First-principles data

- HfO$_2$/SiO$_2$ stack on Si(110), Si dangling bond (backed by three Si, a centre of the Pb family) near the interface, 0.9 Å into the Si from interface 1, the upper (110) face of Si against SiO2, total charge 0, reaction: Si• + H2 → Si-H + H: RPBE + transition-state theory with a kT/h prefactor (remark: one path at one site in one model; the released atom ends up bonded, not free; the same calculation in HSE06 missed its lab check) log10 of the zero-point-corrected forward rate per second (at 125 °C) -3.5, log10 of the zero-point-corrected forward rate per second (at 400 °C) 3.4, log10 of the zero-point-corrected reverse rate per second (at 125 °C) 1.3, log10 of the zero-point-corrected reverse rate per second (at 400 °C) 6.3
- interfacial Ge dangling bond (Si₂Ge back-bonds) at SiO$_2$ on unstrained Si$_{0.75}$Ge$_{0.25}$(001), 0.9 Å into the Si0.75Ge0.25 from interface 1, total charge +1, reaction: Ge-H + H in a bond of the channel → bare Ge + H2: HISS + transition-state theory with a kT/h prefactor (remark: one path at one site in one model; the same calculation in HSE06 missed its lab check) log10 of the zero-point-corrected forward rate per second (at 125 °C) -2.5, log10 of the zero-point-corrected forward rate per second (at 400 °C) 4.0, log10 of the zero-point-corrected reverse rate per second (at 125 °C) 6.9, log10 of the zero-point-corrected reverse rate per second (at 400 °C) 9.6
- a Si dangling bond (backed by three O) near the interface of nitrided SiO2 on Si(001), 5.8 Å into the amorphous SiO2 from interface 1, total charge 0, reaction: Si-H → bare Si + H on a nearby anion: RPBE + transition-state theory with a kT/h prefactor (remark: one path at one site in one model; the same calculation in HSE06 missed its lab check) log10 of the zero-point-corrected forward rate per second (at 125 °C) -29.0, log10 of the zero-point-corrected forward rate per second (at 400 °C) -11.7, log10 of the zero-point-corrected reverse rate per second (at 125 °C) 1.5, log10 of the zero-point-corrected reverse rate per second (at 400 °C) 6.4